Computed values

crystal & space group & method & result \\
\hline
RbYS4 & P4/nbm, #125 & r²SCAN & atomic volume 24.4 Å³/atom \\
Ba2Zn6GaAl & C2/m, #12 & r²SCAN & Bader volume averaged over Ba sites 29.0 Å³; Bader volume averaged over Zn sites 20.9 Å³; Bader volume averaged over Ga sites 24.6 Å³; Bader volume averaged over Al sites 19.6 Å³ \\
Rb2KPuF6 & P21/c, #14 & r²SCAN & net magnetization 0.50 μ_B/atom \\
KMn(HSO4)(SO4)·2H2O & P1 & r²SCAN+U shifted to the HSE06 gap & static refractive index n(0) 1.54; ion-clamped dielectric constant 2.38; refractive index at 589 nm 1.55; long-wavelength refractive-index anisotropy 0.027; birefringence at 589 nm 0.027; Abbe number V_d 79 \\